Simulation summary

orthorhombic ZnGaSnSb3 [Imm2, No. 44] | HSE06 hybrid DFT | calculated smallest direct gap 0.32 eV | calculated electronic band gap Eg with SOC included 0.12 eV | calculated min. direct gap (incl. SOC) 0.12 eV
orthorhombic SmTmS3 [Pnma, No. 62] | r2SCAN meta-GGA (remark: 4f levels left out) | calculated smallest direct gap 1.04 eV
KCaHF2 [P4/mmm] | HSE06 hybrid DFT | calculated smallest direct gap 6.15 eV | calculated electronic band gap Eg with SOC included 5.66 eV
triclinic C17H11NO4 [P-1, No. 2] | HSE06 hybrid DFT | calculated smallest direct gap 4.00 eV | calculated electronic band gap Eg with SOC included 3.98 eV
K3Sm(BO3)2 [Pnma] | HSE06 hybrid DFT (remark: 4f levels left out) | calculated smallest direct gap 5.15 eV
orthorhombic FrPu2Cl7 [Cmmm, No. 65] | HSE06 hybrid DFT | calculated smallest direct gap 3.55 eV
hexagonal Li3Sr2C6O6N6F [P6_3/m, No. 176] | HSE06 hybrid DFT | calculated smallest direct gap 5.46 eV | calculated electronic band gap Eg with SOC included 5.46 eV
monoclinic TlHSeO4 [P2_1/m, No. 11] | HSE06 hybrid DFT | calculated smallest direct gap 5.13 eV | calculated electronic band gap Eg with SOC included 4.98 eV | calculated min. direct gap (incl. SOC) 4.98 eV
half-Heusler HfIrAs | HSE06 hybrid DFT | calculated smallest direct gap 0.15 eV | calculated electronic band gap Eg with SOC included 0.00 eV
orthorhombic C3H10Mn2N2Se2 [Cmc2_1, No. 36] | HSE06 hybrid DFT | calculated smallest direct gap 3.98 eV
tetragonal VSiO(PO4)2 [P4/ncc, No. 130] | HSE06 hybrid DFT | calculated smallest direct gap 4.32 eV
monoclinic KOH·H2O [P2_1/c, No. 14] | HSE06 hybrid DFT | calculated smallest direct gap 6.32 eV | calculated electronic band gap Eg with SOC included 6.29 eV
triclinic BaCu2F8 [P-1, No. 2] | HSE06 hybrid DFT | calculated smallest direct gap 3.00 eV
orthorhombic Li2HgSI2 [Cmc2_1, No. 36] | HSE06 hybrid DFT | calculated smallest direct gap 4.03 eV | calculated electronic band gap Eg with SOC included 3.78 eV | calculated min. direct gap (incl. SOC) 3.78 eV
orthorhombic BaY2Se4 [Pnma, No. 62] | HSE06 hybrid DFT | calculated smallest direct gap 2.16 eV | calculated electronic band gap Eg with SOC included 2.08 eV
cubic Fr3RhF6 [Fm-3m, No. 225] | HSE06 hybrid DFT | calculated smallest direct gap 4.68 eV | calculated electronic band gap Eg with SOC included 4.55 eV | calculated min. direct gap (incl. SOC) 4.55 eV
tetragonal K2Pa2O5F2 [I4/mmm, No. 139] | HSE06 hybrid DFT | calculated smallest direct gap 4.93 eV | calculated electronic band gap Eg with SOC included 4.06 eV | calculated min. direct gap (incl. SOC) 4.35 eV
eriochalcite (CuCl2·2H2O) | r2SCAN+U+rVV10 | calculated smallest direct gap 2.16 eV
monoclinic RbLa(CO3)2 [C2/c, No. 15] | HSE06 hybrid DFT | calculated smallest direct gap 6.14 eV | calculated electronic band gap Eg with SOC included 6.14 eV
monoclinic BaMo2O2(P2O7)2 [P2_1/c, No. 14] | HSE06 hybrid DFT | calculated smallest direct gap 3.40 eV
K3AgCo2Br8 [P-3m1] | HSE06 hybrid DFT | calculated smallest direct gap 3.49 eV
trigonal InPuSnBr6 [P-31c, No. 163] | HSE06 hybrid DFT | calculated smallest direct gap 2.30 eV
monoclinic Sr2LaIrO6 [C2/m, No. 12] | HSE06 hybrid DFT | calculated smallest direct gap 1.44 eV
monoclinic Ag3SF [C2/m, No. 12] | HSE06 hybrid DFT | calculated smallest direct gap 0.67 eV | calculated electronic band gap Eg with SOC included 0.60 eV | calculated min. direct gap (incl. SOC) 0.67 eV